First-principles data

## In3N2As [P3m1, no. 156]
PBEsol results
calculated bandgap: 0.00 eV